CdPbSe2 (space group No. 122) / HSE06 / atomic volume: 34.2 Å^3/atom
Ga5Fe2Ti (space group No. 139) / PBEsol / total magnetic moment per atom: 0.40 μ_B/atom
hexagonal BN, +1.5% axial strain in the [1-100] direction / rev-vdW-DF2 / conduction-band effective mass: 0.52 m_e
Ni3In2Bi (space group P6/mmm), +2.25% biaxial strain in the (0001) plane / rSCAN / density of states within about 0.2 eV of the Fermi energy: 0.696 states/eV per atom
Ga3Ag2Ba (space group No. 191) / PBEsol / B_0: 66 GPa
Cs2KCrF6 (space group Fm-3m) / PBEsol+SOC / theoretical E_g: 2.26 eV
Pt3Zr2 (space group No. 71), cell parameters taken from Nb2Pt3 / PBEsol / density of states within about 0.2 eV of the Fermi energy: 0.729 states/eV per atom
MoNbS4 (space group No. 160), at 1.5 gigapascals / GFN1-xTB (tight binding) / atomic volume: 16.3 Å^3/atom
InAsO4 (space group No. 14) / HSE06 / theoretical E_g: 2.43 eV
Au2KP (space group No. 122), under biaxial strain of -0.75% in the (001) plane / HSE06 (remark: doubtful) / conduction-band effective mass: 0.17 m_e
InPd4BiSb2 (space group P1) / HSE06 (remark: doubtful: it includes the strain energy of another functional's geometry) / enthalpy of formation: -0.57 eV/atom
TlNa2PTe4 (space group No. 121) / LDA (remark: doubtful: it relaxed to a cell whose proportions differ from the given one's by over 8%) / harmonic mean of the directional hole effective masses: 0.492 m_e